DFT results

Crystal, Symmetry, Theory, Debye temperature (elastic) [K]
TaNb2Al9, Fmmm, PBEsol, 593.6
monoclinic ScVO4, P2/c, PET-OMAD-S+D3(BJ) (machine-learned potential), 626.7
trigonal BaMg2SbBi, P3m1, r2SCAN, 229.4
Mg2HgZn3Te6, P3m1, PBEsol, 184.8
orthorhombic NbWSi, Pnma, PBEsol, 412.1
orthorhombic TiMo2TaSi4, Pmm2, PBEsol, 472.7
rhombohedral RbK2Ag3Sb2, R-3m, PBEsol, 164.3
orthorhombic W5Pt, Cmmm, PBEsol, 279.2
tetragonal Ag5BrI4, I4/mmm, PBEsol, 154.6
trigonal InAl3N2As2, P3m1, LDA, 391.0
tetragonal NbGe2, I4/mmm, r2SCAN, 509.3
triclinic AlPOS3, P1, PBEsol, 342.4
orthorhombic HgCd2S2Se, Imm2, PBEsol, 185.0
orthorhombic Hg4MgZnSe4Te2, C222, GAM, 155.4
tetragonal Sr3ZnN2O, P4/mmm, PBEsol, 377.5
BeNa2SnS4, I-4, PBEsol, 248.4
monoclinic Cs3KRb2Au3Br3, Cm, PBEsol, 102.7
tetragonal Be2Zn3S4Se, I-4m2, PBEsol, 416.8
iridarsenite (IrAs2), P21/c, r2SCAN, 408.1
tetragonal ScGaAlN3, I4mm, PBEsol, 842.6
orthorhombic Zr2NbIr, Ama2, PBEsol, 263.0
monoclinic Cu2CdSiO3Se, Cm, PBEsol, 306.6
CaBeAsH, P3m1, PBEsol, 528.7
monoclinic In2SnGeS4, P2/m, HSE06, 257.0